First-principles data

Calculations on GeN4Si2 [#11] (-0.8% biaxial strain in the (001) plane) with PET-OMAD-S+D3(BJ) (machine-learned potential) yield an energy relative to the unstrained cell of 1.791 meV/atom and a mean in-plane stress, positive in tension of -3.299 GPa.

Calculations on SnGe9Si2 [P3m1] (-2.4% biaxial strain in the (0001) plane) with DFT (PBEsol) yield an energy relative to the unstrained cell of 13.45 meV/atom and a mean in-plane stress, positive in tension of -3.691 GPa.

Calculations on O4TiZr [#119] (+4.5% biaxial strain in the (001) plane, other dimensions held) with AM05 yield an energy relative to the unstrained cell of 63.75 meV/atom and a mean in-plane stress, positive in tension of 15.64 GPa.

Calculations on Al2O6SrZr [#44] (-0.8% biaxial strain in the (001) plane) with MACE-MPA-0 (machine-learned potential) yield an energy relative to the unstrained cell of 1.364 meV/atom and a mean in-plane stress, positive in tension of -2.602 GPa.

Calculations on a sheet of NiCl2 (-1.2% biaxial strain in its plane) with PET-OMat-S (machine-learned potential) yield an energy relative to the unstrained cell of 2.095 meV/atom and a mean in-plane stress, positive in tension of -0.811 N/m.

With DFT (PBEsol), we obtain for Sn8STe7 [Pmmm] (-1% biaxial strain in the (100) plane) an energy relative to the unstrained cell of 2.025 meV/atom and a mean in-plane stress, positive in tension of -0.994 GPa.

With r2SCAN meta-GGA, we obtain for AsIn (+1% uniaxial strain along [111]) an energy relative to the unstrained cell of 0.834 meV/atom and a uniaxial stress, positive in tension of 0.927 GPa.

Calculations on AlN2Sc [#156] (-0.75% uniaxial strain along [0001]) with r2SCAN meta-GGA yield an energy relative to the unstrained cell of 0.257 meV/atom and a uniaxial stress, positive in tension of -0.879 GPa.